* BSe (space group Fmm2, orthorhombic): mTASK harmonic mean of the directional hole effective masses 0.785 m_0, median photon energy hν for optical transitions 7.570 eV
* titanium niobium sulfide (TiNbS<sub>4</sub>) (space group C2/m, monoclinic): SevenNet-0 (machine-learned potential) average volume per atom 22.9 Å³/atom
* strontium calcium nickel fluoride (SrCaNi<sub>4</sub>F<sub>12</sub>) (space group C2/m, monoclinic), -1% biaxial strain in the (001) plane: PBEsol+DMFT largest long-lived d-shell local moment in the paramagnetic state 1.934 μB, largest unscreened (instantaneous) d-shell local moment 1.950 μB
* La-Mn-Sn compound La<sub>9</sub>Mn<sub>2</sub>Sn<sub>3</sub> (space group P-3m1, trigonal): PBEsol DOS within ~0.4 eV of E<sub>F</sub> 0.762 states/eV per atom
* Ca<sub>2</sub>Zn<sub>4</sub>S<sub>5</sub>Te (space group P3, trigonal): GW (G₀W₀@r2SCAN) calculated smallest direct gap 3.349 eV
* VFeCoGe (space group P4mm): MACE-MPA-0 (machine-learned potential) enthalpy of formation -0.15 eV atom⁻¹
* K<sub>2</sub>Sn<sub>4</sub>SeS<sub>7</sub> (space group P1, triclinic), +1% biaxial strain in the (010) plane: PBEsol calculated smallest direct gap 1.795 eV
* BaCuPSe<sub>4</sub> (space group I-4, tetragonal): r2SCAN0 average volume per atom 30.0 Å³/atom